{"formula": "surface reaction CHCHCHCHCCC* + O* ⟶ CCHCHCHCCC* + OH* on the Mo(110) slab", "xc": "r²SCAN+rVV10//rev-vdW-DF2", "remark": "not checked against measurements", "surface reaction energy ΔE, each adsorbate in its own cell [eV]": 0.66}
{"formula": "bare TiN(100)", "case": "reaction RuO4 → RuO3* + O* at a full inhibitor layer of isopropanol (bound by iPrOH → C3H7O* + ½ H2; 5.0 per nm²), less one molecule per cell,, 1.78 nm² cell", "xc": "rev-vdW-DF2//r²SCAN+rVV10", "remark": "not checked against measurements; its electronic state is in doubt; other bonds change too", "reaction energy from the separated reactants to the adsorbed products [eV]": -6.89}
{"formula": "cyclo[C(CC)CCHCHCHCH]* + * → cyclo[C(CC)CCCHCHCH]* + H* over Ru(10-15)", "xc": "optB88-vdW//rev-vdW-DF2", "remark": "not checked against measurements", "surface reaction energy ΔE, each adsorbate in its own cell [eV]": 0.08}
{"formula": "amorphous Al2O3 with 7.2 OH per nm²", "case": "reaction [CHO2]* + MoO2Cl2 → Cl* + [CHO2]MoO2Cl* at a full inhibitor layer of HCOOH (bound by HCOOH + OH* → CHO2* + H2O; 4.5 per nm²), 1.11 nm² cell", "xc": "r²SCAN+rVV10", "remark": "not checked against measurements; one patch of a glass that a learned potential made; other bonds change too; the slab has a lower form", "reaction energy from the separated reactants to the adsorbed products [eV]": -0.64}
{"formula": "WOF4(a) + AlH3(a) → AlH3F(a) + WOF3(a) on a W(110) surface", "xc": "RPBE//rev-vdW-DF2", "remark": "this method puts whole depositions too far uphill", "surface reaction energy ΔE, each adsorbate in its own cell [eV]": -1.88}
{"formula": "Co(0001), with a full layer of H in fcc hollows", "case": "reaction SiMe3(NMe2) → C5H14NSi* + H* (by C-H scission; SiMe3(NMe2) = (dimethylamino)trimethylsilane), 0.84 nm² cell", "xc": "rev-vdW-DF2//r²SCAN+rVV10", "remark": "not checked against measurements; its electronic state is in doubt", "adsorbed-product state energy with respect to the isolated reactants (with annealing of the surface) [eV]": 1.00}
{"formula": "non-crystalline SiO2 with 4.1 surface OH groups per square nanometer", "case": "reaction O-H* + Ru(EtCp)2 → O-Ru(EtCp)* + EtCpH (Ru(EtCp)2 = bis(ethylcyclopentadienyl)ruthenium) at a full inhibitor layer of butyltrihydroxysilane (bound by Si(nBu)(OH)3 + H* → SiC4H11O2* + H2O; 2.8 per nm²), supercell area of 1.45 nm²", "xc": "ωB97M-V//r²SCAN+rVV10", "remark": "not checked against measurements; one patch of a glass that a learned potential made; the slab has a lower form", "reaction energy from the separated reactants to the adsorbed products [eV]": 1.45, "ΔEr for non-interacting reactants going to non-interacting products [eV]": 1.62}
{"formula": "elementary step CH3NH* → CH3* + NH* on θ-CuAl2(001) with Al termination", "xc": "r²SCAN+rVV10//rev-vdW-DF2", "remark": "not checked against measurements", "surface reaction energy ΔE, each adsorbate in its own cell [eV]": -0.82}
{"formula": "non-crystalline Si3N4 with 4.3 surface NH2 and 4.3 surface NH per square nanometer", "case": "reaction [C6H4N3]* + MoO2Cl2 → Cl* + [C6H4N3]MoO2Cl at a full inhibitor layer of benzotriazole (bound by benzotriazole + NH2* → C6H4N3* + NH3; 3.4 per nm²), supercell area of 1.16 nm²", "xc": "HSE06-D3(BJ)//r²SCAN+rVV10", "remark": "not checked against measurements; its edge-sharing tetrahedra may be unusually reactive; one patch of a glass that a learned potential made; the slab has a lower form", "reaction energy from the separated reactants to the adsorbed products [eV]": 0.22, "ΔEr for non-interacting reactants going to non-interacting products [eV]": 0.87}
{"formula": "decomposition of Ti(CH2)Cl3* into TiCl3* + CH2* on the Si-terminated (021) facet of TiSi2 in the C49 structure (cell axes a < c < b)", "xc": "r²SCAN+rVV10//rev-vdW-DF2", "remark": "this method puts whole depositions too far uphill; the surface itself rearranges", "surface reaction energy ΔE, each adsorbate in its own cell [eV]": -0.44}
{"formula": "the reaction AlH3Cl* → AlH2Cl* + H* on Al/Ir-terminated IrAl(110)", "xc": "rev-vdW-DF2", "remark": "this method puts whole depositions too far uphill; a bond is so stretched that an adsorbate may be little more than its pieces", "surface reaction energy ΔE, each adsorbate in its own cell [eV]": -0.62}
{"formula": "elementary step Al(Me-amd)(C2H5)* → Al(C2H5)* + Me-amd* on the Al/Sc-terminated Al3Sc (111) facet", "case": "Me-amd: N,N'-dimethylacetamidinate", "xc": "optB88-vdW//rev-vdW-DF2", "remark": "this method puts whole depositions too far uphill", "surface reaction energy ΔE, each adsorbate in its own cell [eV]": 0.03}